Compound; Method; Remark; Shortest interfacial Cl–Sc bond, adsorbate Cl to surface Sc [Å]; Shortest interfacial Si–Sc bond, adsorbate Si to surface Sc [Å]; Shortest interfacial C–Sc bond, adsorbate C to surface Sc [Å]; Longest chlorine-silicon bond length in the adsorbate [Å]; Internal Si-C bond length of the adsorbate [Å]; Maximum C-C bond length within the adsorbate [Å]
cyclo[CH(SiCl2)CHCHCHCH] adsorbed on Sc/Si-terminated ScSi(010) (axes c < a < b); rev-vdW-DF2; the program warned about an electronic state; 2.57; 2.74; 2.63; 2.30; 1.96; 1.49